| Crystal | Space group | System | Theory | Remark | Result |
|---|---|---|---|---|---|
| Cu2ZnGeS4 | Ama2 | -1% biaxial strain in the (001) plane | r2SCAN meta-GGA | - | median energy of the optical transitions 4.973 eV; energy relative to the unstrained cell 1.279 meV/atom; mean in-plane stress, positive in tension -1.010 GPa |
| C3H12InN | R3m | at 3 GPa | r²SCAN+D3(BJ) | doubtful | hole mass (harmonic mean over directions) 1.232 m_e |
| rhombohedral SnAsS3 | R-3, #148 | - | r²SCAN+rVV10 | - | formation energy -0.22 eV/atom |
| monoclinic Cu3AgCd2Si2S8 | C2, #5 | - | DFT (PBEsol) | - | mean electron effective mass 0.17 m_e |
| rhombohedral SrRhCl6 | R-3m, #166 | - | DFT (PBEsol) | - | density 3.154 g/cm³; mean distance to the nearest neighbour 2.385 Å; lattice constant a 10.06 Å; lattice constant c 7.270 Å; mean distance from the Cl site to its first shell of neighbours 2.305 Å |
| Li3ScAs2 | P-3m1 | - | r2SCAN meta-GGA | doubtful: the gap is so narrow that the bands may be crossed or inverted | calculated band gap 0.02 eV |
| tetragonal CrAl | P4/nmm, #129 | - | DFT-LDA | - | elastic constant C13 126.4 GPa; elastic constant C33 222.4 GPa; elastic constant C44 137.1 GPa; Poisson's ratio (Hill average) 0.245; longitudinal speed of sound in a polycrystal 7.791 km/s; transverse speed of sound in a polycrystal 4.529 km/s |
| La4H11F | Cm | - | r²SCAN+D3(BJ) | - | formation energy -1.01 eV/atom |
| HfPdCu | I4mm | - | PET-OMat-S (machine-learned potential) | - | volume 16.1 Å³/atom |
| orthorhombic CaSr2PdO5 | Immm, #71 | on the lattice of BaSr2PdO5 | r2SCAN meta-GGA | - | mean distance to the nearest neighbour 2.217 Å; mean distance from the Ca site to its 10 nearest neighbours 2.901 Å |
| monoclinic Hf2Ti2SnS10 | C2/m, #12 | +2.4% biaxial strain in the (100) plane | rev-vdW-DF2 | - | hole mass (harmonic mean over directions) 0.696 m_e; energy relative to the unstrained cell 6.485 meV/atom; mean in-plane stress, positive in tension 2.083 GPa |
| orthorhombic Na2MnS2 | Ibam, #72 | - | r2SCAN meta-GGA | not the ground state | volume 22.0 Å³/atom |